Crystal & Space group & Case & Theory & Remark & Result \\
\hline
clean monoclinic HfO2(-111) surface & - & C atom (in C9H17HfN2; bonded to H, 2 C and Hf; one of 5 alike) of the adsorbed product of the step HfCp(NMe2)3 → Hf(C5H5)(NMe2)2* + NMe2*, at a coverage of 0.76/nm² & PBEsol ΔSCF on r2SCAN+rVV10 geometries & its lab check passed, but had no case like this; the product may have lower forms & C 1s core ionization energy (relative to the vacuum level of the surface with no adsorbate, calibrated using one experimental peak) 290.03 eV \\
ruthenium & P6_3/mmc & Ru-site Ir at the energy barrier top for 1/3[-12-10] shear on (10-10) & RPBE on r2SCAN geometries & not checked against measurements; the reference site may not be converged & E_seg at the site nearest the fault plane, negative for binding -0.010 eV \\
(001)-oriented SrRuO3/P4mm-PbTiO3/SrRuO3 heterostructure with RuO2-terminated electrodes under short-circuit boundary conditions & - & film: 17 cation layers, termination: PbO, biaxial strain: -2%, electrodes: SrRuO3 (cubic perovskite) strained to the film, model: abrupt single-domain & RPBE on r2SCAN+rVV10 geometries & the same calculation in HSE06 missed its lab check; sensitive to spin; carriers spilled into the film in r2SCAN+rVV10, so barriers and fields reflect a pinned band edge, not the interface & φBn at the interface where P points from the electrode into the film 1.30 eV; electron barrier Φe at the interface with positive bound polarization charge -0.31 eV; hole Schottky barrier height with polarization pointing away from the interface 0.48 eV; hole SBH at the interface on the head side of the polarization vector 2.09 eV \\
aluminum & Fm-3m & free-standing (100) slab, 1.2 nm thick,, decomposed using atomic-sphere projections, conduction along [011] at 300 K, film of 6 atomic planes & r2SCAN & - & G_layer/G_total (ballistic, layer 1 from the top) 18.7 %; G_layer/G_total (ballistic, layer 2 from the top) 14.8 %; G_layer/G_total (ballistic, layer 3 from the top) 16.4 % \\
gas-phase EI fragmentation pathway TaF5(C2H4) + e⁻ → TaF4(C2H4) + F⁺ + 2e⁻ & - & - & PBE0-D3(BJ)//ωB97X-D3(BJ) & not checked against measurements & thermochemical reaction threshold ΔE(0 K) 22.85 eV \\
single Pb atom on free-standing graphene with an N-doped divacancy (4 rim C atoms replaced by N) & - & at the transition state for crossing the sheet & r2SCAN+rVV10 & - & d⊥ from the sheet mid-plane 0.00 Å; atoms-in-molecules (AIM) charge on Pb 1.45 e; Hirshfeld spin population of Pb, N↑ − N↓ 0.00 μB; M_tot 0 μB; minimum Pb–N distance 2.19 Å; deformation energy, E_def, of the 2D sheet 2.58 eV \\
the gas-phase dissociative electron attachment e⁻ + FeBr(CO) → FeBr⁻ + CO & - & - & PBE0-D3(BJ)//ωB97X-D3(BJ) & not checked against measurements & thermochemical reaction threshold ΔE(0 K) 0.15 eV \\
H at an interstitial site in a-Ga2O3 & - & sample average & HISS + transition-state theory with r2SCAN prefactors & a learned potential made the glass; the activation energy is too high, to judge by measurements & Ea(D) of the defect (q = +1, 100–400 °C) 1.45 eV \\
gas-phase reaction HfCp2Cl2 + HF → HfCpFCl2 + CpH & - & - & r2SCAN-D4//PBE0-D3(BJ) & not checked against measurements; the barrier from the reactants' complex may be much higher & one-step activation enthalpy at 298 K relative to the separated reactants 59.7 kJ/mol \\
amorphous In-Ga oxide (In:Ga = 1:2) & - & O atom (bonded to 2 In and 1 Ga; to 2 In and 2 Ga without the defect; 2.52 Å from the defect) at an O vacancy (charge +2; the missing O was bonded to 1 In and 2 Ga; nearest metals Ga at 1.7 Å, Ga at 1.9 Å, In at 2.2 Å, In at 3.2 Å and Ga at 3.5 Å) & r2SCAN & such values missed their lab check; a learned potential made the glass & oxygen-17 quadrupolar coupling C_Q 3.94 MHz; asymmetry parameter η of the electric field gradient tensor 0.58 \\
clean TiN(100) & - & reaction Mo(MeCp)(CO)2(NO) → Mo(MeCp)(CO)2* + NO* (Mo(MeCp)(CO)2(NO) = dicarbonyl(methylcyclopentadienyl)(nitrosyl)molybdenum), 1.16 nm² of surface per supercell & r2SCAN+rVV10 & not checked against measurements & reaction energy to the adsorbed products relative to the separated reactants (annealed surface) -1.98 eV \\
a (001) superlattice of rutile TiO2 and ZrO2 & - & 3 and 3 cation planes in turn, stress-free, space group Amm2, the ideal rutile cell's axes a ≤ b, single domain at 0 K and fixed strain & LDA & the same calculation in r2SCAN+rVV10 missed its lab check; the cell is polar, so this may be a frozen ferroelectric's response; undoped rutile TiO2 comes out much too soft & lowest principal value of the static dielectric constant κ 55.6; second-largest eigenvalue of the total (electronic + ionic) dielectric tensor 69.8; maximum static dielectric eigenvalue ε_max 204 \\
low-cristobalite SiO2(101) with 4.9 single silanol groups per square nanometre & - & reaction O-Hf(NEtMe)3* + O3 → O-Hf(NEtMe)2(NMeCHMe-OOOH)* (oxidant's insertion; following O-H* + Hf(NEtMe)4 → O-Hf(NEtMe)3* + HNEtMe; the grafted Hf is bonded to one O and one OH of the surface), slab model with a 1.63 nm² lateral cell & r2SCAN+rVV10 & not checked against measurements; an electron probably moves on adsorption; its electronic state is in doubt; the surface has already gained unpaired spins & binding energy before reaction (negative if bound) -1.83 eV \\
amorphous indium-gallium oxide (1:1 In:Ga) & - & O atom (bonded to 1 In and 2 Ga; 3.87 Å from the defect) at an O vacancy holding one H (charge +1; as H on metal; the missing O was bonded to 3 In; nearest metals In at 2.0 Å, In at 2.1 Å, In at 2.5 Å, Ga at 3.2 Å and In at 3.5 Å) & r2SCAN & such values missed their lab check; a learned potential made the glass & oxygen-17 quadrupolar coupling C_Q 4.12 MHz; asymmetry parameter η of the electric field gradient tensor 0.45 \\
silicon-doped wurtzite GaN (18.8% of the cation sites) with 6.25% compensating cation vacancies & - & zero external stress, random alloy modelled by one Ga36Si9N48 SQS, no domain walls & HSE06 & not checked against measurements & 33 component of the piezoelectric stress tensor e 0.79 C/m2; 31 component of the piezoelectric stress tensor e -0.41 C/m2; 15 component of the piezoelectric stress tensor e -0.29 C/m2; thin-film piezoelectric stress constant e31,f (clamped) -0.60 C/m2 \\
clean (11-20)-oriented InN surface & - & reaction Si (adatom) + In (top layer) → Si (top layer) + In (adatom) (incorporation of an adatom), slab model with a 1.40 nm² lateral cell & r2SCAN+rVV10 & - & bond length averaged over the Si adatom's bonds to the host lattice 1.94 Å \\
the gas-phase ion-pair formation e⁻ + IrS3 → IrS2⁺ (rearranged) + S⁻ + e⁻ & - & - & ωB97M-V//ωB97X-D3(BJ) & not checked against measurements; unsure, as CCSD(T) disagrees; spin-contaminated; a ground state's spin is unsure & thermochemical reaction threshold ΔE(0 K) 10.01 eV \\
gaseous Ag(PF3)⁻ & - & singlet, anion of: (trifluorophosphine)silver & ωB97X-D3(BJ) & - & zero point energy (ZPE) 0.230 eV; lowest vibrational frequency in the harmonic approximation 43 1/cm; highest harmonic vibrational frequency 826 1/cm \\
bare Cu(111) & - & reaction MoO2Cl2 → MoO2Cl* + Cl* at a full inhibitor layer of acetic acid (bound by AcOH → C2H3O2* + ½ H2; 6.7 per nm²), 1.48 nm² cell & rev-vdW-DF2//r2SCAN+rVV10 & not checked against measurements; the inhibitors move aside, over an unknown barrier & reaction energy with the products still adsorbed, referenced to the separated reactants -0.60 eV \\
amorphous InGaZnO4 of low density (5.53 g/cm³) & - & Ga atom (neighbours O at 1.85, 1.88 and 1.88 Å; H at 1.55 Å; nearest metal Zn at 3.09 Å; 1.55 Å from the defect) at an O vacancy holding one H (charge -1; as H on metal; the missing O was bonded to 1 Ga and 2 Zn; nearest metals Ga at 1.6 Å, Zn at 2.4 Å, Zn at 2.8 Å, Zn at 3.3 Å and Ga at 3.3 Å) & r2SCAN ΔSCF & not checked against measurements; a learned potential made the glass; metals trap two of the electrons, and in HSE06 such forms are almost never as stable as charge +1; without the cell's charged background, about 0.2 eV higher per unit of positive charge & ΔBE(Ga 2p) relative to the Ga mean in the defect-free film 0.13 eV \\
gas-phase dissociation HNEt2 → CH3CH2NHCH2 + CH3 & - & parent molecule: diethylamine & B2GP-PLYP-D3(BJ)//ωB97X-D3(BJ) & not checked against measurements & energy required to break the bond at T = 0 K 3.35 eV \\
P63mc GaN containing 2.7×10²¹ cm⁻³ of Mg_Ga substitutional defects (6.25% of Ga sites) & - & neutral dopants in a periodic supercell, undoped r2SCAN lattice parameters, without SOC & TASK on r2SCAN geometries & not checked against measurements & total spin moment per impurity 0.48 μB; atom-resolved magnetic moment M(Mg) 0.01 μB; local magnetic moment on the neighbors of Mg 0.30 μB \\
SiO2/Si(001) & - & O atom (bonded to 2 Si at 1.63 Å with an angle of 128°; 3.4 Å from the defect's centre; 4.7 Å into the amorphous SiO2 from the interface) at a Si dangling bond (backed by three O) (charge 0; spin moment 1 μB; 3.1 Å into the amorphous SiO2 from the interface) in a stack & PBEsol ΔSCF on HSE06 geometries & atoms' shifts narrowly missed their lab check; one small model of the interface & O 1s core-level shift in the initial-state approximation, relative to the average for atoms inside the amorphous SiO2 in the absence of the defect 0.11 eV; O 1s binding energy shift arising from final-state effects, relative to the average line inside the amorphous SiO2 in the absence of the defect -0.13 eV \\
SiO* on Al/Co-terminated CoAl(110) & - & - & optB88-vdW//rev-vdW-DF2 & the same calculation in rev-vdW-DF2 missed its lab check & energy of adsorption (negative = exothermic) -2.70 eV; formation energy relative to H2O(g), SiH4(g) and H2(g) -1.48 eV \\